According to r²SCAN, the Ge atom at the [11̄00]-axis symmetric tilt grain boundary on the (112̄3) plane of hcp Ru (solute at the most compressed Ru site of the GB, 1 atom per 0.83 nm²) (remark: this method missed its lab check) has a segregation energy from a substitutional site in bulk Ru (negative if bound) of -0.17 eV. At the RPBE level, Mn-segregated Ru(0001)/TiN(001) coincidence interface (Γ = 1/1.01 atoms/nm², 16:11 interface supercell, twisted by 4.3°, TiN lattice strained 3.1% and -0.2%) (remark: not checked against measurements; an idealized interface, with no sites tried inside the TiN) shows a segregation energy from a substitutional site in bulk Ru (negative if bound) (most stable site) of -0.38 eV.